Calculated properties

Calculations on interstitial Cu at the Sb core of the 30° Shockley partial in AlSb (F-43m) (Burgers vector 1/6⟨112⟩, line along ⟨110⟩, glide plane (111), core structure: glide set, with its core atoms paired along the line, one defect per 17.5 Å of line) with DFT-r2SCAN yield a distance from Cu to its nearest atom (in the bulk, charge +1) of 2.62 Å and a Löwdin charge of Cu (in the bulk, charge +1) of 0.74 e.
Calculations on copper interstitial at the Ga-core Lomer edge dislocation in gallium(III) phosphide (F-43m) (Burgers vector 1/2⟨110⟩, line along ⟨110⟩, glide plane (001), core structure: 5/7 ring, one defect per 15.4 Å of line) with DFT-r2SCAN (remark: the crystal between the cell's cores is strongly sheared) yield a distance from Cu to its nearest atom (at the core, charge +1) of 2.27 Å, a Löwdin charge of Cu (at the core, charge +1) of 0.77 e, a distance of its best site from the core's centre (charge +1) of 0.9 Å and an excess Voronoi volume of its best site in the clean core (charge +1) of 9.1 %.